Calculated properties

## amorphous SiO2 with 4.1 F per nm², C atom (bonded to 2 H, C and Si) of intact adsorbed (3-aminopropyl)triethoxysilane, coverage 0.69 per nm²
r²SCAN ΔSCF on r²SCAN+rVV10 geometries results
remark: its lab check passed, but had no case like this; one small patch, and a learned potential made the glass; the surface is metastable, as it has a lower form
C 1s core-level binding energy (CLBE, from the surface's pre-adsorption vacuum level, aligned to one measured peak): 289.86 eV